Simulation summary

formula, space group, case, method, remark, result
gas-phase reaction Al(EtCp)Cl2 → Al(CH3)Cl2 + cyclo[C(CH2)CHCHCHCH], -, -, ωB97M(2)//PBE0-D3(BJ), not checked against measurements, reaction enthalpy at 298 K 156.8 kJ/mol
"surface reaction SiH3CH3_ads → CH3_ads + SiH3_ads on NbSi2(10-12), Si termination", -, -, rev-vdW-DF2, not checked against measurements, reaction energy (each species adsorbed separately) -0.40 eV
rutile TiO2 with 2 Sc_Ti and 2 Li_i per 8-f.u. cell, -, "lowest in energy of the arrangements tried, relaxed to σij = 0, C2 space group, indexed on the ideal rutile cell with a ≤ b", r²SCAN+rVV10, not checked against measurements; undoped rutile TiO2 comes out much too soft; includes local shifts around the defects, mean polar displacement of Ti along a 0.000 Å; mean polar displacement of Ti along b 0.000 Å; mean polar displacement of Ti along c 0.053 Å
cubic Cu2Mg, Fd-3m, -, r²SCAN, not checked against measurements, share of the Fermi surface area (open sheets) 94 %; share of the Fermi surface area (closed electron pockets) 7 %
"GaN:Mg,Hf (12.5 and 12.5 cat%, respectively), layered hexagonal structure with the layers fixed flat", -, "zero pressure, one Ga36Mg6Hf6N48 SQS", PBEsol, not checked against measurements, lattice constant a 3.398 Å; lattice constant c 4.626 Å
beta-silicon carbide, -, "V_C-mediated N_C diffusion, path: the lowest for long-range travel, charge +1", PBEsol, a rival form or path lies close; not checked against measurements, migration volume (positive if pressure raises the barrier) 1.3 Å³; slope of the migration barrier with tensile biaxial strain in the (001) plane (minimum over orientations) -201 meV/%; slope of the migration barrier with tensile biaxial strain in the (001) plane (maximum over orientations) 310 meV/%; slope of the migration barrier with tensile strain under uniaxial stress along [110] (minimum over orientations) -145 meV/%; slope of the migration barrier with tensile strain under uniaxial stress along [110] (maximum over orientations) 175 meV/%
"β-Si3N4(0001) (OH: 6.0 nm⁻², NH: 6.0 nm⁻²)", -, "etch step (*N)2(*NH)Si(OH) + HF(g) → (*N)2SiF(OH)···*NH2 (HF adding across the Si-N back bond (to *NH), with a neighbouring group of the surface as the proton's relay), A_cell = 1.50 nm²", r²SCAN+rVV10, "the surface is metastable, as it has a lower form", "change in the cell's outward dipole (with the products adsorbed, from the surface before the step) 0.25 e Å"
"Hf0.75Zr0.25O2 in the tetragonal P42/nmc structure with Al replacing 12.5% of the cations, charge-balanced by vacancies on 3.12% of the O sites", -, "zero pressure, one Hf21Zr7Al4O62 SQS", PBEsol, "the same calculation in r2SCAN+rVV10 missed its lab check; the tetragonal cell is distorted, and is tetragonal only on average", mean static permittivity (at fixed strain) 30.8; lowest principal static permittivity (at fixed strain) 19.6; middle principal static permittivity (at fixed strain) 28.1; highest principal static permittivity (at fixed strain) 44.7